Simulation summary

According to r²SCANh, Mg8Cd15SnS24 (space group P1) has a calculated band gap including spin-orbit coupling of 1.76 eV, a density of 3.89 g/cm³ and an energy relative to the most stable decomposition products of 30 meV per atom.